According to r2SCAN+rVV10, I4/m Ti5Se4 (100)/Fm-3m Rh (111) has a separation work of 2.35 J/m2, a shortest nearest-neighbor distance across the interface of 2.22 Å and an interfacial contact potential of -1.70 eV.
According to r2SCAN+rVV10, F-43m Li2AgSb (100)/Fm-3m PbSe (100) has a separation work of 0.674 J/m2, a shortest nearest-neighbor distance across the interface of 2.47 Å and an interface dipole Δ of -0.546 eV.
At the r2SCAN+rVV10 level, Fm-3m Ag (111)/Pc Ag2ZnSiS4 (010) (remark: this method failed a lab check: work of separation) shows a separation work of 0.870 J/m2.
At the r2SCAN+rVV10 level, Pm-3m TiRu (110)/P42/nmc ZrO2 (100) (remark: this method failed a lab check: work of separation) shows a separation work of 2.07 J/m2.
At the r2SCAN+rVV10 level, P-3m1 BaMg2P2 (0001)/F-43m GaSb (111)A shows a separation work of 1.09 J/m2, a shortest nearest-neighbor distance across the interface of 2.46 Å and an interface dipole Δ of -1.14 eV.
According to r2SCAN+rVV10, P21/m HfS3 (001)/F-43m AlSb (110) has a separation work of 0.373 J/m2, a shortest nearest-neighbor distance across the interface of 2.29 Å and an interface dipole Δ of 0.697 eV.
According to r2SCAN+rVV10, Fd-3m PrPt2(100) on Fm-3m Cu(100), fit 2 has a separation work of 2.84 J/m2, a shortest nearest-neighbor distance across the interface of 2.48 Å and an interfacial contact potential of -0.315 eV.
According to r2SCAN+rVV10, I4/mcm CuAl2(101) on I4/mmm K2HgO2(101), fit 4 (remark: this method failed a lab check: work of separation) has a separation work of 0.995 J/m2.
According to r2SCAN+rVV10, I4/mmm Ca4Sb2O(001) on P63/mmc WSe2(0001) has a separation work of 0.390 J/m2, a shortest nearest-neighbor distance across the interface of 3.26 Å and an interface dipole Δ of -0.173 eV.
At the r2SCAN+rVV10 level, Fm-3m TaC(100) on Fm-3m Rb2O(111), fit 3 (remark: this method failed a lab check: work of separation) shows a separation work of 0.410 J/m2.
At the r2SCAN+rVV10 level, Pmc21 AlInN2 (100) [wurtzite (11-20)]/Fm-3m AgCl (100) shows a separation work of 1.54 J/m2, a shortest nearest-neighbor distance across the interface of 2.17 Å and an interface dipole Δ of -1.27 eV.
According to r2SCAN+rVV10, I-42d AgGaTe2 (110)/R-3 BaSnF6 (01-12) has a separation work of 0.266 J/m2, a shortest nearest-neighbor distance across the interface of 2.02 Å and an interface dipole Δ of -0.250 eV.
According to r2SCAN+rVV10, Fm-3m Ag (111)/Imma BaAg2 (011) has a separation work of 1.47 J/m2, a shortest nearest-neighbor distance across the interface of 2.73 Å and an interfacial contact potential of 2.21 eV.
At the r2SCAN+rVV10 level, Fm-3m Ag(110) on Pmn21 Cu2HgSiS4(010) (remark: this method failed a lab check: work of separation) shows a separation work of 0.804 J/m2.
According to r2SCAN+rVV10, Cmcm TlI(001) on F-43m GaAs(110) has a separation work of 0.441 J/m2, a shortest nearest-neighbor distance across the interface of 2.74 Å and an interface dipole Δ of -0.806 eV.
At the r2SCAN+rVV10 level, P63/mmc SrIn2P2 (0001)/F-43m BAs (111)B shows a separation work of 1.93 J/m2, a shortest nearest-neighbor distance across the interface of 1.92 Å and an interface dipole Δ of -0.675 eV.
According to r2SCAN+rVV10, P63/mmc Cr2AlC (0001)/Fm-3m BaO (100) (remark: this method failed a lab check: work of separation) has a separation work of 0.884 J/m2.
At the r2SCAN+rVV10 level, P63/mmc Ru(0001) on Pm-3m Ca3PN(100), fit 3 (remark: this method failed a lab check: work of separation) shows a separation work of 2.02 J/m2.
At the r2SCAN+rVV10 level, CuPd(110) on TaN(001) (rock salt structure) shows an ideal work of separation (W_sep) of 2.88 J/m2, a min(W_sep, 2γ_metal) of 2.88 J/m2, a θ_c of 61.4 degrees and an equilibrium interfacial distance d_0 of 2.13 Å.
At the r2SCAN+rVV10 level, I-42d SiO2(110) on Fd-3m Lu2Ti2O7(100), fit 3 shows a separation work of 1.36 J/m2, a shortest nearest-neighbor distance across the interface of 1.60 Å and an interface dipole Δ of 0.661 eV.
At the r2SCAN+rVV10 level, Fm-3m Pt (100)/I-42m Cu2WS4 (001) (remark: this method failed a lab check: work of separation) shows a separation work of 1.58 J/m2.
At the r2SCAN+rVV10 level, F-43m ZnS (110)/P21/c NdSe2 (100) shows a separation work of 0.315 J/m2, a shortest nearest-neighbor distance across the interface of 2.67 Å and an interface dipole Δ of 0.483 eV.
At the r2SCAN+rVV10 level, Fm-3m VH2 (111)/Fm-3m TiC (100) shows a separation work of 1.93 J/m2, a shortest nearest-neighbor distance across the interface of 1.95 Å and an interfacial contact potential of -0.0644 eV.
At the r2SCAN+rVV10 level, P4/mmm FePt (100)/Fddd Sc2S3 (001) (remark: this method failed a lab check: work of separation) shows a separation work of 1.72 J/m2.